Task: estimate the HISS result for MgZnSi [F-43m] (remark: doubtful).
Answer: energy of mixing from Mg2Si and Zn2Si in the Fm-3m structure -11.82 meV/atom